Relaxed structures from a DFT study of Ta(NtBu)(NEt2)3 adsorbed on hydroxylated wurtzite ZnO(0001), with 5.6 bridging OH per nm²

They can include metastable forms and reference structures, such as a clean host or a free molecule. Learned potentials proposed many of the starting structures, and made any amorphous part.

A slab (C16H55N4O72TaZn64), relaxed in r2SCAN+rVV10 with the first 72 atoms held:
212
Lattice="12.9027 0 0 -6.4513 11.174 0 0 0 36" pbc="T T F"
H -0.041 1.796 5
H 6.411 1.796 5
H -1.653 4.59 5
H 4.798 4.59 5
H -3.266 7.383 5
H 3.185 7.383 5
H -4.879 10.177 5
H 1.572 10.177 5
O -0.044 1.796 5.964
O 3.194 1.811 5.997
O 6.407 1.796 5.964
O 9.645 1.811 5.997
O -1.657 4.589 5.964
O 1.581 4.605 5.997
O 4.794 4.589 5.964
O 8.033 4.605 5.997
O -3.27 7.383 5.964
O -0.032 7.398 5.997
O 3.182 7.383 5.964
O 6.42 7.398 5.997
O -4.883 10.176 5.964
O -1.645 10.192 5.997
O 1.569 10.176 5.964
O 4.807 10.192 5.997
Zn 4.696 0.817 6.592
Zn 11.148 0.817 6.592
Zn 1.662 0.919 6.626
Zn 8.113 0.919 6.626
Zn 3.083 3.61 6.592
Zn 9.535 3.61 6.592
Zn 0.049 3.712 6.626
Zn 6.5 3.712 6.626
Zn 1.471 6.404 6.592
Zn 7.922 6.404 6.592
Zn -1.564 6.506 6.626
Zn 4.887 6.506 6.626
Zn -0.142 9.197 6.592
Zn 6.309 9.197 6.592
Zn -3.177 9.299 6.626
Zn 3.275 9.299 6.626
O 1.54 0.836 8.559
O 7.992 0.836 8.559
O 4.808 0.884 8.586
O 11.26 0.884 8.586
O -0.073 3.629 8.559
O 6.379 3.629 8.559
O 3.196 3.677 8.586
O 9.647 3.677 8.586
O -1.685 6.423 8.559
O 4.766 6.423 8.559
O 1.583 6.471 8.586
O 8.034 6.471 8.586
O -3.298 9.216 8.559
O 3.153 9.216 8.559
O -0.03 9.264 8.586
O 6.421 9.264 8.586
Zn 3.163 1.796 9.166
Zn 9.615 1.796 9.166
Zn 1.551 4.59 9.166
Zn 8.002 4.59 9.166
Zn -0.062 7.383 9.166
Zn 6.389 7.383 9.166
Zn -1.675 10.177 9.166
Zn 4.776 10.177 9.166
Zn -0.035 1.787 9.272
Zn 6.417 1.787 9.272
Zn -1.647 4.58 9.272
Zn 4.804 4.58 9.272
Zn -3.26 7.374 9.272
Zn 3.191 7.374 9.272
Zn -4.873 10.168 9.272
Zn 1.578 10.168 9.272
O 3.147 1.744 11.147
O 9.559 1.76 11.125
O 1.508 4.55 11.135
O 7.955 4.552 11.126
O -0.107 7.376 11.143
O 6.356 7.36 11.114
O -1.719 10.182 11.148
O 4.748 10.155 11.113
O -0.011 1.811 11.226
O 6.432 1.805 11.227
O -1.635 4.598 11.233
O 4.806 4.598 11.238
O -3.238 7.394 11.222
O 3.186 7.378 11.215
O -4.852 10.194 11.216
O 1.577 10.177 11.244
Zn 11.222 0.868 11.667
Zn 3.147 3.623 11.692
Zn 9.606 3.643 11.684
Zn 1.525 6.431 11.691
Zn 8.003 6.44 11.665
Zn 6.398 9.244 11.668
Zn -0.102 9.252 11.729
Zn 4.794 0.871 11.802
Zn 6.399 3.638 11.944
Zn 4.793 6.466 11.896
Zn -3.278 9.241 11.943
Zn 3.197 9.231 11.877
Zn 1.564 0.854 11.959
Zn 8 0.862 11.959
Zn -0.056 3.646 11.969
Zn -1.665 6.444 11.959
O 11.185 0.854 13.583
O 3.146 3.595 13.635
O 9.564 3.614 13.614
O 1.501 6.415 13.625
O 7.966 6.423 13.584
O 6.367 9.228 13.583
O 4.881 0.929 13.748
O -0.136 9.297 13.69
O 4.789 6.518 13.899
O -3.296 9.233 13.926
O 3.248 9.201 13.873
O 1.563 0.836 13.955
O 8.017 0.805 13.969
O -0.041 3.654 13.971
O 6.367 3.686 13.951
O -1.639 6.462 13.955
Zn 9.68 1.813 14.328
Zn 1.616 4.597 14.331
Zn 4.64 4.607 14.349
Zn 8.073 4.634 14.296
Zn -0.006 7.445 14.316
Zn 6.463 7.428 14.3
Zn 1.542 10.036 14.342
Zn 4.853 10.216 14.282
Zn 3.214 1.766 14.374
Zn -1.711 10.259 14.394
Zn 3.019 7.282 14.538
Zn -0.215 1.691 14.595
Zn -1.823 4.494 14.585
Zn -3.434 7.292 14.566
Zn -5.046 10.066 14.572
Zn 6.352 1.806 14.789
O 11.044 2.617 15.699
O 3.034 5.345 15.683
O 9.462 5.438 15.67
O 7.782 8.158 15.669
O 1.405 8.264 15.655
O 6.109 10.986 15.671
H 6.371 4.628 15.957
O 4.107 2.302 16.077
H 8.751 1.138 16.296
O -1.299 10.765 16.274
H 3.698 3.117 16.392
H 2.962 5.384 16.642
H 9.334 5.391 16.621
H 7.675 8.141 16.624
H 1.361 8.197 16.613
H -0.65 10.125 16.582
H 5.944 11.001 16.618
H 10.93 2.534 16.65
H 1.133 11.086 16.75
H 1.368 1.571 16.764
N 6.823 1.861 16.815
H 8.325 3.347 16.795
C 7.939 0.913 17.014
C 6.454 4.38 17.018
H -4.943 10.358 17.049
H -3.266 9.852 17.099
C 7.338 3.174 17.265
H 5.458 4.196 17.41
H 6.869 5.257 17.523
C -4.041 10.368 17.679
Ta 4.788 1.175 17.829
C 1.742 1.517 17.813
N 2.817 0.561 17.924
H 2.146 2.506 18.038
H -1.341 9.202 18.055
H 1.195 9.464 18.089
H 7.52 3.134 18.346
H 9.274 0.014 18.439
C 8.597 0.871 18.392
H 4.161 5.264 18.449
H 0.041 0.329 18.519
H 9.193 1.764 18.585
H -0.202 2.077 18.579
C 0.536 1.282 18.723
H 0.636 7.902 18.744
H -4.52 8.499 18.693
H 2.635 4.412 18.794
C 0.635 8.987 18.896
C -4.313 9.547 18.943
N 4.617 2.572 18.954
C -0.803 9.509 18.956
N -0.928 10.952 19.144
H 7.858 0.765 19.185
C 3.567 4.782 19.228
H -5.159 9.935 19.512
H -3.441 9.568 19.593
H 6.263 4.644 19.703
H 0.835 1.271 19.773
H -1.308 8.981 19.775
H 1.179 9.187 19.82
C 4.347 3.628 19.89
H 3.314 5.544 19.97
C 5.649 4.189 20.48
C 5.775 0.113 20.552
H 5.924 1.19 20.616
H 2.581 2.612 20.634
H 6.228 3.391 20.948
H 0.259 10.82 20.896
C 3.483 3.077 21.036
H 3.701 0.134 21.153
H 5.436 4.948 21.238
C -1.806 10.885 21.498
H 4.033 2.323 21.597
H -1.923 9.803 21.573
H 3.193 3.876 21.723
H 4.848 0.083 22.506

A slab (C16H55N4O72TaZn64), relaxed in r2SCAN+rVV10 with the first 72 atoms held:
212
Lattice="12.9027 0 0 -6.4513 11.174 0 0 0 36" pbc="T T F"
H -0.041 1.796 5
H 6.411 1.796 5
H -1.653 4.59 5
H 4.798 4.59 5
H -3.266 7.383 5
H 3.185 7.383 5
H -4.879 10.177 5
H 1.572 10.177 5
O -0.044 1.796 5.964
O 3.194 1.811 5.997
O 6.407 1.796 5.964
O 9.645 1.811 5.997
O -1.657 4.589 5.964
O 1.581 4.605 5.997
O 4.794 4.589 5.964
O 8.033 4.605 5.997
O -3.27 7.383 5.964
O -0.032 7.398 5.997
O 3.182 7.383 5.964
O 6.42 7.398 5.997
O -4.883 10.176 5.964
O -1.645 10.192 5.997
O 1.569 10.176 5.964
O 4.807 10.192 5.997
Zn 4.696 0.817 6.592
Zn 11.148 0.817 6.592
Zn 1.662 0.919 6.626
Zn 8.113 0.919 6.626
Zn 3.083 3.61 6.592
Zn 9.535 3.61 6.592
Zn 0.049 3.712 6.626
Zn 6.5 3.712 6.626
Zn 1.471 6.404 6.592
Zn 7.922 6.404 6.592
Zn -1.564 6.506 6.626
Zn 4.887 6.506 6.626
Zn -0.142 9.197 6.592
Zn 6.309 9.197 6.592
Zn -3.177 9.299 6.626
Zn 3.275 9.299 6.626
O 1.54 0.836 8.559
O 7.992 0.836 8.559
O 4.808 0.884 8.586
O 11.26 0.884 8.586
O -0.073 3.629 8.559
O 6.379 3.629 8.559
O 3.196 3.677 8.586
O 9.647 3.677 8.586
O -1.685 6.423 8.559
O 4.766 6.423 8.559
O 1.583 6.471 8.586
O 8.034 6.471 8.586
O -3.298 9.216 8.559
O 3.153 9.216 8.559
O -0.03 9.264 8.586
O 6.421 9.264 8.586
Zn 3.163 1.796 9.166
Zn 9.615 1.796 9.166
Zn 1.551 4.59 9.166
Zn 8.002 4.59 9.166
Zn -0.062 7.383 9.166
Zn 6.389 7.383 9.166
Zn -1.675 10.177 9.166
Zn 4.776 10.177 9.166
Zn -0.035 1.787 9.272
Zn 6.417 1.787 9.272
Zn -1.647 4.58 9.272
Zn 4.804 4.58 9.272
Zn -3.26 7.374 9.272
Zn 3.191 7.374 9.272
Zn -4.873 10.168 9.272
Zn 1.578 10.168 9.272
O 3.107 1.745 11.132
O 9.578 1.772 11.149
O 1.54 4.549 11.112
O -0.071 7.354 11.11
O 6.336 7.375 11.125
O -1.714 10.139 11.124
O 4.706 10.189 11.135
O -0.009 1.76 11.218
O 6.409 1.829 11.226
O -1.647 4.567 11.245
O 4.826 4.615 11.231
O 7.976 4.566 11.15
O -3.258 7.379 11.227
O 3.217 7.416 11.224
O -4.854 10.171 11.244
O 1.588 10.197 11.217
Zn 4.765 0.852 11.69
Zn 3.185 3.628 11.683
Zn 1.577 6.434 11.664
Zn 7.961 6.452 11.7
Zn -0.057 9.241 11.677
Zn 6.344 9.26 11.679
Zn 11.222 0.875 11.778
Zn 9.583 3.625 11.76
Zn -1.637 6.454 11.84
Zn 7.991 0.865 11.933
Zn -0.01 3.607 11.867
Zn -3.261 9.227 11.926
Zn 1.56 0.842 11.989
Zn 6.402 3.668 11.976
Zn 4.787 6.46 11.97
Zn 3.163 9.254 11.969
O 4.728 0.796 13.613
O 3.17 3.58 13.606
O 1.554 6.382 13.577
O 7.919 6.511 13.633
O -0.092 9.185 13.592
O 6.282 9.328 13.6
O 11.252 0.965 13.714
O 9.6 3.636 13.744
O -0.006 3.623 13.842
O -1.606 6.451 13.849
O 7.945 0.869 13.909
O 1.57 0.795 14.021
O 6.437 3.706 13.975
O 4.796 6.487 13.961
O -3.229 9.16 13.965
O 3.125 9.272 13.967
Zn -1.678 4.547 14.187
Zn 1.66 4.587 14.288
Zn 0.05 7.384 14.289
Zn -1.586 10.175 14.332
Zn 3.24 1.792 14.361
Zn 9.606 1.76 14.402
Zn 8.06 4.698 14.394
Zn -3.347 7.235 14.434
Zn 6.397 7.519 14.361
Zn -4.973 10.029 14.415
Zn 4.741 10.277 14.377
Zn 6.229 1.71 14.57
Zn 4.648 4.508 14.582
Zn 3.018 7.283 14.589
Zn 1.374 10.095 14.581
Zn -0.132 1.728 14.739
O 4.659 2.576 15.693
O 3.018 5.363 15.673
O 9.305 5.651 15.732
O 1.316 8.073 15.689
O -0.254 10.927 15.695
O 7.361 8.607 15.817
H 0.145 4.394 16.024
O 5.694 10.907 16.018
H 1.953 2.865 16.13
O 10.117 1.703 16.299
H 6.248 10.16 16.305
H -1.493 3.822 16.387
H 7.885 8.226 16.527
H 4.595 2.479 16.647
H 2.931 5.277 16.627
H 1.215 7.903 16.63
H -0.293 10.793 16.646
N -0.03 2.401 16.71
C -0.453 3.806 16.748
H 9.18 5.69 16.684
H 3.57 8.194 16.692
H 1.678 1.233 16.761
H 9.46 2.189 16.803
C 1.419 2.285 16.916
H 5.278 8.444 17.086
H 8.509 0.386 17.224
H 1.809 9.836 17.275
C 4.306 8.174 17.502
H -4.464 10.057 17.623
Ta 11.492 0.77 17.805
H 10.053 3.717 17.839
H 4.371 7.148 17.881
C 2.202 10.684 17.857
H -1.153 5.39 18.031
H 7.924 2.369 18.087
C -0.4 4.598 18.062
N 3.619 10.498 18.116
H 0.565 5.081 18.209
C 2.001 2.738 18.254
H 2.074 3.82 18.335
H 3.011 2.337 18.382
H 2.631 0.3 18.463
H 7.754 4.05 18.619
C 3.876 9.151 18.598
C -4.226 10.475 18.604
N 12.783 0.007 18.817
C 8.257 3.1 18.831
C 9.778 3.3 18.812
H -0.608 3.959 18.918
H 6.762 8.512 18.893
H 0.323 11.081 18.898
N 10.588 2.123 19.082
H 1.384 2.37 19.074
H 2.974 8.747 19.079
H -3.449 9.86 19.068
C 1.366 10.837 19.131
H 4.643 9.185 19.367
H 10.012 4.094 19.538
C -5.488 10.505 19.486
H 8.225 0.463 19.748
H 1.363 9.923 19.727
H 7.904 2.751 19.802
C 7.057 9.042 19.801
H 7.921 8.534 20.236
C 10.642 1.844 20.52
H 6.239 8.985 20.52
H 10.888 0.789 20.66
H 1.633 1.046 20.654
C 1.29 0.025 20.816
H -0.249 2.529 20.888
H 9.645 1.984 20.966
H -1.477 3.767 21.191
C -1.253 2.701 21.278
H 0.401 0.06 21.448
H -4.377 10.657 21.352
H -1.253 2.451 22.342

A slab (C16H55N4O72TaZn64), relaxed in r2SCAN+rVV10 with the first 72 atoms held:
212
Lattice="12.9027 0 0 -6.4513 11.174 0 0 0 36" pbc="T T F"
H -0.041 1.796 5
H 6.411 1.796 5
H -1.653 4.59 5
H 4.798 4.59 5
H -3.266 7.383 5
H 3.185 7.383 5
H -4.879 10.177 5
H 1.572 10.177 5
O -0.044 1.796 5.964
O 3.194 1.811 5.997
O 6.407 1.796 5.964
O 9.645 1.811 5.997
O -1.657 4.589 5.964
O 1.581 4.605 5.997
O 4.794 4.589 5.964
O 8.033 4.605 5.997
O -3.27 7.383 5.964
O -0.032 7.398 5.997
O 3.182 7.383 5.964
O 6.42 7.398 5.997
O -4.883 10.176 5.964
O -1.645 10.192 5.997
O 1.569 10.176 5.964
O 4.807 10.192 5.997
Zn 4.696 0.817 6.592
Zn 11.148 0.817 6.592
Zn 1.662 0.919 6.626
Zn 8.113 0.919 6.626
Zn 3.083 3.61 6.592
Zn 9.535 3.61 6.592
Zn 0.049 3.712 6.626
Zn 6.5 3.712 6.626
Zn 1.471 6.404 6.592
Zn 7.922 6.404 6.592
Zn -1.564 6.506 6.626
Zn 4.887 6.506 6.626
Zn -0.142 9.197 6.592
Zn 6.309 9.197 6.592
Zn -3.177 9.299 6.626
Zn 3.275 9.299 6.626
O 1.54 0.836 8.559
O 7.992 0.836 8.559
O 4.808 0.884 8.586
O 11.26 0.884 8.586
O -0.073 3.629 8.559
O 6.379 3.629 8.559
O 3.196 3.677 8.586
O 9.647 3.677 8.586
O -1.685 6.423 8.559
O 4.766 6.423 8.559
O 1.583 6.471 8.586
O 8.034 6.471 8.586
O -3.298 9.216 8.559
O 3.153 9.216 8.559
O -0.03 9.264 8.586
O 6.421 9.264 8.586
Zn 3.163 1.796 9.166
Zn 9.615 1.796 9.166
Zn 1.551 4.59 9.166
Zn 8.002 4.59 9.166
Zn -0.062 7.383 9.166
Zn 6.389 7.383 9.166
Zn -1.675 10.177 9.166
Zn 4.776 10.177 9.166
Zn -0.035 1.787 9.272
Zn 6.417 1.787 9.272
Zn -1.647 4.58 9.272
Zn 4.804 4.58 9.272
Zn -3.26 7.374 9.272
Zn 3.191 7.374 9.272
Zn -4.873 10.168 9.272
Zn 1.578 10.168 9.272
O 3.137 1.742 11.127
O 9.546 1.801 11.121
O 1.528 4.524 11.13
O 7.928 4.59 11.124
O -0.097 7.317 11.123
O 6.336 7.401 11.12
O -1.695 10.11 11.121
O 4.706 10.175 11.125
O 0.008 1.753 11.235
O 6.418 1.842 11.229
O -1.608 4.549 11.238
O 4.802 4.631 11.236
O -3.217 7.336 11.232
O 3.182 7.43 11.227
O -4.827 10.139 11.236
O 1.58 10.215 11.234
Zn 4.791 0.826 11.664
Zn 11.189 0.883 11.677
Zn 3.176 3.62 11.7
Zn 9.575 3.68 11.685
Zn 1.557 6.415 11.678
Zn 7.97 6.469 11.685
Zn -0.045 9.199 11.682
Zn 6.354 9.278 11.692
Zn 1.602 0.81 11.943
Zn -0.018 3.6 11.942
Zn 4.778 6.494 11.928
Zn -3.235 9.182 11.931
Zn 7.998 0.888 11.959
Zn 6.385 3.681 11.97
Zn -1.63 6.393 11.958
Zn 3.161 9.268 11.978
O 4.794 0.739 13.578
O 11.119 0.99 13.593
O 3.194 3.545 13.633
O 9.498 3.785 13.605
O 1.545 6.337 13.595
O 7.9 6.567 13.603
O -0.039 9.113 13.604
O 6.292 9.4 13.615
O 4.783 6.578 13.918
O 1.653 0.739 13.974
O 7.984 0.944 13.961
O 0.031 3.525 13.972
O 6.353 3.738 13.99
O -1.592 6.317 13.987
O -3.18 9.108 13.951
O 3.149 9.317 13.988
Zn 3.306 1.74 14.348
Zn 9.605 1.96 14.345
Zn 1.671 4.551 14.326
Zn 6.404 7.575 14.333
Zn -1.544 10.123 14.307
Zn 7.99 4.755 14.368
Zn 0.051 7.325 14.367
Zn 4.765 10.352 14.375
Zn -0.11 1.579 14.463
Zn -1.733 4.377 14.476
Zn 4.635 4.622 14.48
Zn -3.353 7.181 14.506
Zn -4.922 9.979 14.459
Zn 1.395 10.115 14.548
Zn 6.222 1.726 14.564
Zn 2.991 7.309 14.579
O 3.077 5.352 15.636
O 1.386 8.041 15.738
O -0.195 10.869 15.684
O 12.315 0.097 15.835
O 4.64 2.338 15.771
O 10.745 2.835 15.806
O 9.139 5.631 15.827
O 7.623 8.423 15.764
H 11.763 0.575 16.466
H 2.25 3.132 16.527
H 10.229 3.244 16.509
H 8.632 6.039 16.538
H 4.631 1.874 16.614
H 3.081 5.378 16.602
H 7.201 8.754 16.562
H -0.223 10.643 16.616
H -0.14 4.625 16.691
H 4.902 7.286 16.668
H 1.367 7.824 16.683
H 0.553 2.633 16.782
H 6.337 5.75 17.018
H 5.262 4.336 17.054
C 1.545 2.691 17.236
H 3.539 8.184 17.31
H 1.861 1.665 17.445
H -0.579 8.745 17.378
H -0.263 6.183 17.499
H 1.696 10.028 17.524
C 4.44 7.643 17.603
H 5.589 9.467 17.642
C 5.896 4.985 17.665
C -0.168 5.112 17.678
H -2.293 4.888 17.904
H 6.718 4.378 18.054
C 5.397 8.609 18.294
C -1.385 4.615 18.448
N 1.093 4.898 18.384
N 4.024 6.503 18.421
C -0.714 8.963 18.441
C 1.501 3.498 18.528
H 6.354 8.14 18.538
H -1.271 9.899 18.547
H -1.373 3.53 18.571
C 1.487 10.197 18.583
H 0.972 11.157 18.693
C 5.118 5.613 18.817
H -1.314 8.16 18.876
H 2.498 3.481 18.996
N 1.348 7.81 18.953
H 2.441 10.259 19.111
H 0.833 2.986 19.237
C 0.644 9.047 19.153
H 4.963 8.984 19.224
Ta 2.212 6.276 19.265
H 4.699 4.815 19.443
H -1.418 5.077 19.438
H 5.822 6.153 19.469
C 0.406 9.28 20.651
H -0.171 10.194 20.816
H 3.432 8.375 20.88
H 1.384 4.025 21.053
H -0.143 8.438 21.077
N 2.337 5.877 21.233
H 1.356 9.372 21.179
H 4.733 7.25 21.281
H -0.371 5.677 21.727
C 3.865 7.773 21.684
C 1.587 4.771 21.824
C 2.847 6.796 22.242
C 0.263 5.18 22.464
H 4.203 8.458 22.463
H 2.219 4.274 22.576
H 2.027 7.362 22.708
H -0.268 4.302 22.838
H 3.312 6.208 23.048
H 0.41 5.862 23.303

The free adsorbate (C16H39N4Ta), relaxed in r2SCAN+rVV10:
60
C16H39N4Ta
Ta 0.135 -0.009 -0.267
C -1.669 3.378 0.85
C -0.459 2.644 1.44
C 0.783 3.54 1.355
C -0.742 2.296 2.907
N -0.225 1.436 0.702
H -1.493 3.62 -0.2
H -1.861 4.308 1.392
H -2.559 2.75 0.914
H 0.641 4.459 1.929
H 0.988 3.806 0.317
H 1.653 3.012 1.751
H 0.116 1.788 3.349
H -1.607 1.633 2.976
H -0.947 3.198 3.488
C 0.867 2.469 -2.541
C 2.054 1.626 -2.106
N 1.638 0.343 -1.551
C 2.58 -0.738 -1.81
C 3.891 -0.613 -1.042
H 0.2 2.656 -1.696
H 0.294 1.953 -3.314
H 1.197 3.433 -2.933
H 2.664 2.194 -1.389
H 2.698 1.438 -2.977
H 2.787 -0.79 -2.89
H 2.109 -1.695 -1.549
H 4.413 0.308 -1.307
H 4.556 -1.452 -1.262
H 3.694 -0.596 0.033
C 1.817 -3.65 0.68
C 0.542 -2.833 0.491
N 0.622 -1.468 1.002
C 0.794 -1.36 2.446
C -0.43 -1.792 3.246
H 1.727 -4.614 0.175
H 2.012 -3.848 1.734
H 2.68 -3.121 0.271
H -0.308 -3.371 0.934
H 0.317 -2.783 -0.584
H 1.668 -1.942 2.767
H 1.018 -0.316 2.668
H -0.663 -2.848 3.101
H -0.262 -1.635 4.314
H -1.3 -1.205 2.944
C -2.28 -2.636 -2.181
C -1.44 -1.377 -2.381
N -1.53 -0.419 -1.288
C -2.844 0.202 -1.13
C -3.555 -0.223 0.148
H -2.158 -3.32 -3.024
H -3.34 -2.389 -2.104
H -1.989 -3.152 -1.265
H -1.727 -0.894 -3.328
H -0.387 -1.663 -2.512
H -2.732 1.29 -1.128
H -3.465 -0.046 -2
H -4.528 0.267 0.238
H -3.705 -1.304 0.174
H -2.95 0.053 1.015
